* SrGa2AlGe [Imm2]: r²SCAN heat of formation -0.4 eV/atom
* CsCuHfTe3 [P21/m]: r²SCAN+rVV10 modulus of the copper nuclear quadrupole coupling e²Qq/h 11.1 MHz, highest NQR transition frequency for Cu 5.53 MHz, principal EFG component V_zz at the Hf site -9.52 ×10²¹ V/m², EFG asymmetry (Hf) 0.05, modulus of the hafnium nuclear quadrupole coupling e²Qq/h 776 MHz, highest NQR transition frequency for Hf 166 MHz